{"formula": "oxygen interstitial (O_i) in amorphous In-Zn oxide with In:Zn = 1:1", "case": "at a site where it rests at charge 0 as a peroxide ion, with O bonded to In at 2.19 Å, In at 2.23 Å, In at 2.30 Å, and O bonded to Zn at 1.99 Å, In at 2.27 Å", "xc": "HSE06 hybrid DFT", "remark": "a learned potential made the glass; not checked against measurements, and a related check on crystals missed; a single hole may be bound too weakly; one site in one model; includes a lasting rearrangement of the glass", "effective two-electron correlation energy (U_eff) [eV]": -0.93}
{"formula": "interstitial O near the interface of SiO2 on the polar faces of GaN", "case": "0.1 Å into the GaN from interface 1, the Ga face, (0001), of GaN against SiO2, bonded to 2 Si at charge 0, bonded to 2 Ga at charge -2", "xc": "r2SCAN meta-GGA", "remark": "one site in one model; the defect moves or rebonds away from this site; the same calculation in HSE06 missed its lab check", "Hubbard U of the defect level, U_eff, with q = -1 as the middle charge state [eV]": 0.33}
{"formula": "interstitial O near the Al2SiO5/GaN(0001) interface", "case": "3.1 Å into the amorphous Al2SiO5 from interface 2, the N face, (000-1), of GaN against Al2SiO5, bonded to 1 Al + 1 O at charge +1, bonded to 1 Al + 1 Si at charge -2", "xc": "r2SCAN meta-GGA", "remark": "one site in one model; the defect moves or rebonds away from this site; the same calculation in HSE06 missed its lab check", "Hubbard U of the defect level, U_eff, with q = 0 as the middle charge state [eV]": 1.73}
{"formula": "vacancy on the Si site near the interface of SiO2 and relaxed Si0.25Ge0.75 (001)", "case": "0.2 Å from interface 1 in a-SiO2, coordinated by 2 O and 2 Si", "xc": "TASK", "remark": "one site in one model; the defect moves or rebonds away from this site; includes a wider rearrangement of the stack; not converged with the cell's size; the same calculation in HSE06 missed its lab check", "Hubbard U of the defect level, U_eff, with q = -1 as the middle charge state [eV]": -0.55}
{"formula": "interstitial C near the interface of Al2O3 on 4H-SiC(0001)", "case": "0.7 Å into the amorphous Al2O3 from interface 1, the Si face, (0001), of 4H-SiC against Al2O3, bonded to 1 C + 3 Si at charge +2, bonded to 4 Si at charge -2", "xc": "TASK", "remark": "one site in one model; includes a wider rearrangement of the stack; the defect moves or rebonds away from this site; not converged with the cell's size; its depth differs with its charge; the same calculation in HSE06 missed its lab check", "Hubbard U of the defect level, U_eff, with q = 0 as the middle charge state [eV]": 0.71}
{"formula": "interstitial O near the interface of amorphous HfO2 on amorphous InGa3Zn2O8", "case": "1.0 Å into the amorphous InGa3Zn2O8 from interface 2, bonded to 1 Hf + 1 In + 2 O at charge +2, bonded to 2 Hf + 1 In at charge -2", "xc": "HSE06 hybrid DFT", "remark": "one site in one model; the defect moves or rebonds away from this site; this method missed its lab check", "Hubbard U of the defect level, U_eff, with q = 0 as the middle charge state [eV]": 1.81}
{"formula": "V_O near the SiO2/Si0.75Ge0.25(110) interface, Si0.75Ge0.25 strained to Si", "case": "site in the amorphous SiO2 film, 0.3 Å off interface 1, CN = 2 (Si)", "xc": "HSE06 hybrid DFT", "remark": "one site in one model; includes a wider rearrangement of the stack; this method missed its lab check", "Hubbard U of the defect level, U_eff, with q = -1 as the middle charge state [eV]": -1.66}
{"formula": "Mo on Al's site near the interface of amorphous Al2O3 on monolayer MoS2", "case": "2.3 Å into the amorphous Al2O3 from interface 1, at a site bonded to 4 O", "xc": "TASK", "remark": "one site in one model; includes a wider rearrangement of the stack; not converged with the cell's size; the same calculation in HSE06 missed its lab check", "Hubbard U of the defect level, U_eff, with q = +2 as the middle charge state [eV]": 0.54, "Hubbard U of the defect level, U_eff, with q = +1 as the middle charge state [eV]": 1.03}
{"formula": "V_O near the a-Y2O3/a-SiO2 interface", "case": "site in the amorphous Y2O3 film, 2.7 Å off interface 1, CN = 4 (Y)", "xc": "r2SCAN meta-GGA", "remark": "one site in one model; a nearby site is lower; a lower state of another sort isn't counted; the same calculation in HSE06 missed its lab check", "Hubbard U of the defect level, U_eff, with q = 0 as the middle charge state [eV]": 0.73}
{"formula": "V_N near the Si3N4/Si(001) interface", "case": "0.5 Å from interface 2 into the Si, bonded to 3 Si atoms", "xc": "r2SCAN meta-GGA", "remark": "one site in one model; the carrier is trapped on other atoms nearby; its rebonding leaves an atom further out short of a bond; not converged with the cell's size; the same calculation in HSE06 missed its lab check", "Hubbard U of the defect level, U_eff, with q = 0 as the middle charge state [eV]": 0.43}
{"formula": "O vacancy defect near the interface of an amorphous Al2O3 film with a β-Ga2O3(-201) substrate", "case": "site in the amorphous Al2O3 film, 1.4 Å off interface 1, CN = 3 (Al)", "xc": "HISS", "remark": "one site in one model; a lower structure may be missing; the same calculation in HSE06 missed its lab check", "Hubbard U of the defect level, U_eff, with q = +1 as the middle charge state [eV]": -0.58}
{"formula": "Ga at the Al site near the GaN(0001) interface with Al2O3 on top", "case": "4.9 Å deep in a-Al2O3 on N-face GaN (000-1), interface 2, 5 O neighbours", "xc": "HSE06 hybrid DFT", "remark": "one site in one model; includes a wider rearrangement of the stack; not converged with the cell's size; this method missed its lab check", "Hubbard U of the defect level, U_eff, with q = -1 as the middle charge state [eV]": -1.88}
{"formula": "Mg on Hf's site near the interface of amorphous HfO2 on amorphous SiO2", "case": "0.2 Å into the amorphous SiO2 from interface 2, at a site bonded to 7 O", "xc": "HISS", "remark": "one site in one model; includes a wider rearrangement of the stack; involves a charge at which the stack's own anions bond to each other; not converged with the cell's size; the same calculation in HSE06 missed its lab check", "Hubbard U of the defect level, U_eff, with q = -1 as the middle charge state [eV]": -1.39}
{"formula": "In_Hf point defect close to the interface of amorphous HfO2 on amorphous In3GaZn2O8", "case": "site in the amorphous HfO2 film, 2.1 Å off interface 2, CN = 7 (O)", "xc": "TASK", "remark": "one site in one model; involves a charge at which the stack's own anions bond to each other; the same calculation in HSE06 missed its lab check", "Hubbard U of the defect level, U_eff, with q = 0 as the middle charge state [eV]": -0.59}
{"formula": "a Ge vacancy near the interface of SiO2 on Si0.5Ge0.5(001) strained to Si", "case": "6.4 Å into the Si0.5Ge0.5 from interface 1, at a site bonded to 2 Ge + 2 Si", "xc": "HSE06 hybrid DFT", "remark": "one site in one model; a nearby site is lower; a lower state of another sort isn't counted; the defect moves or rebonds away from this site; this method missed its lab check", "Hubbard U of the defect level, U_eff, with q = -3 as the middle charge state [eV]": 0.25}
{"formula": "interstitial O near the interface of Al2O3 on Al0.25Ga0.75N(0001)", "case": "5.9 Å into the Al0.25Ga0.75N from interface 1, the Ga face, (0001), of Al0.25Ga0.75N against Al2O3, bonded to 1 Al + 3 Ga at charge +2, bonded to 1 Al + 2 Ga at charge -2", "xc": "HISS", "remark": "one site in one model; its depth differs with its charge; the same calculation in HSE06 missed its lab check", "Hubbard U of the defect level, U_eff, with q = -1 as the middle charge state [eV]": -1.00}